DFT results

orthorhombic OsLu3 (Pnma, No. 62) (r²SCAN geometry, c < a < b setting) was studied in HSE06, where its G/A (ballistic) across (111) equals 0.204 ×10¹⁵ S/m². Within HSE06, CaNi12B6 (R-3m) (r2SCAN structure) is found to have a G/A (ballistic) across (0001) of 0.517 ×10¹⁵ S/m², a G/A (ballistic) across (10-10) of 0.480 ×10¹⁵ S/m², a G/A (ballistic) across (11-20) of 0.468 ×10¹⁵ S/m² and a G/A (ballistic) across (10-11) of 0.493 ×10¹⁵ S/m².